First-principles data

TiSn2TaSe6S2 (Pm) / r2SCAN+D3(BJ) / average bond length from S to its 3 closest atoms 2.540 angstrom / average bond length from Se to its 3 closest atoms 2.661 angstrom
ordered TaSe0.75S1.25 (Cm) / rVV10 / average bond length from S to its 3 closest atoms 2.498 angstrom / average bond length from Se to its 3 closest atoms 2.633 angstrom
Na2Li2V4Se5S3 (Cm) / HSE06 / average bond length from S to its 3 closest atoms 2.384 angstrom / average bond length from Se to its 3 closest atoms 2.475 angstrom
Fe4Sb4SeS3 (P1) / HSE06 / average bond length from S to its 3 closest atoms 2.231 angstrom